Calculated properties

single Ru adatom at a triangular-microfacet step edge (B step) on the (111) face of Ag by transition-state theory on PBEsol with r2SCAN+rVV10's prefactor (remark: the same calculation in r2SCAN+rVV10 missed its lab check on barriers; the adatom is metastable, as it's lower once it enters or rearranges the surface; the prefactor is assumed, and may be tenfold off; only a scale, as the barrier is under 3 kT) → single-path rate of adatom descent at the step via atomic exchange at 25 °C 1.5e+12 s⁻¹, single-path rate of adatom descent at the step via atomic exchange at 100 °C 1.6e+12 s⁻¹, single-path rate of adatom descent at the step via atomic exchange at 250 °C 1.6e+12 s⁻¹, single-path rate of adatom descent at the step via atomic exchange at 400 °C 1.6e+12 s⁻¹
single Sn adatom at a triangular-microfacet step edge (B step) on the (111) face of Au by transition-state theory on RPBE with r2SCAN+rVV10's prefactor (remark: the same calculation in r2SCAN+rVV10 missed its lab check on barriers; the prefactor is assumed, and may be tenfold off; only a scale, as the barrier is under 3 kT) → single-path rate of adatom descent at the step via atomic exchange at 25 °C 1.4e+11 s⁻¹, single-path rate of adatom descent at the step via atomic exchange at 100 °C 2.4e+11 s⁻¹, single-path rate of adatom descent at the step via atomic exchange at 250 °C 4.2e+11 s⁻¹, single-path rate of adatom descent at the step via atomic exchange at 400 °C 5.8e+11 s⁻¹
single Mg adatom at a triangular-microfacet step edge (B step) on the (111) face of Pd by transition-state theory on r2SCAN+rVV10 with PBEsol's prefactor (remark: this method missed its lab check on barriers; the slab's magnetism may be an artefact; the prefactor is assumed, and may be tenfold off) → single-path rate of adatom descent at the step via atomic exchange at 25 °C 1.5e+07 s⁻¹, single-path rate of adatom descent at the step via atomic exchange at 100 °C 1.8e+08 s⁻¹, single-path rate of adatom descent at the step via atomic exchange at 250 °C 2.9e+09 s⁻¹, single-path rate of adatom descent at the step via atomic exchange at 400 °C 1.3e+10 s⁻¹
isolated Ni adatom at the A-type step (square microfacet) of Ti(0001) by transition-state theory on r2SCAN+rVV10 with PBEsol's prefactor (remark: this method missed its lab check on barriers; the prefactor is assumed, and may be tenfold off) → single-path rate of adatom descent at the step via atomic exchange at 25 °C 1.9e+08 s⁻¹, single-path rate of adatom descent at the step via atomic exchange at 100 °C 1.3e+09 s⁻¹, single-path rate of adatom descent at the step via atomic exchange at 250 °C 1.2e+10 s⁻¹, single-path rate of adatom descent at the step via atomic exchange at 400 °C 4.1e+10 s⁻¹
a single Cr adatom at a B step (with a triangular microfacet) of Pt(111) by transition-state theory on PBEsol (remark: the same calculation in r2SCAN+rVV10 missed its lab check on barriers; the prefactor is assumed, and may be tenfold off) → single-path rate of adatom descent at the step via atomic exchange at 25 °C 3.4e+06 s⁻¹, single-path rate of adatom descent at the step via atomic exchange at 100 °C 5.2e+07 s⁻¹, single-path rate of adatom descent at the step via atomic exchange at 250 °C 1.2e+09 s⁻¹, single-path rate of adatom descent at the step via atomic exchange at 400 °C 6.6e+09 s⁻¹
single Cu adatom at a triangular-microfacet step edge (B step) on the (0001) face of Zn by transition-state theory on r2SCAN+rVV10 (remark: this method missed its lab check on barriers; the prefactor is assumed, and may be tenfold off; only a scale, as the barrier is under 3 kT) → single-path rate of adatom descent at the step via atomic exchange at 25 °C 9.1e+11 s⁻¹, single-path rate of adatom descent at the step via atomic exchange at 100 °C 1.1e+12 s⁻¹, single-path rate of adatom descent at the step via atomic exchange at 250 °C 1.4e+12 s⁻¹, single-path rate of adatom descent at the step via atomic exchange at 400 °C 1.6e+12 s⁻¹
single Au adatom at a triangular-microfacet step edge (B step) on the (111) face of Al by transition-state theory on r2SCAN+rVV10 (remark: this method missed its lab check on barriers; the prefactor is assumed, and may be tenfold off; only a scale, as the barrier is under 3 kT) → single-path rate of adatom descent at the step via atomic exchange at 25 °C 7.6e+10 s⁻¹, single-path rate of adatom descent at the step via atomic exchange at 100 °C 1.4e+11 s⁻¹, single-path rate of adatom descent at the step via atomic exchange at 250 °C 2.7e+11 s⁻¹, single-path rate of adatom descent at the step via atomic exchange at 400 °C 3.9e+11 s⁻¹
a single Ti adatom at a close-packed step of Rh(100) by transition-state theory on r2SCAN+rVV10 with PBEsol's prefactor (remark: this method missed its lab check on barriers; the program warned about an electronic state; the slab's magnetism may be an artefact; the prefactor is assumed, and may be tenfold off) → single-path rate of adatom descent at the step via atomic exchange at 25 °C 0.69 s⁻¹, single-path rate of adatom descent at the step via atomic exchange at 100 °C 230 s⁻¹, single-path rate of adatom descent at the step via atomic exchange at 250 °C 180000 s⁻¹, single-path rate of adatom descent at the step via atomic exchange at 400 °C 7e+06 s⁻¹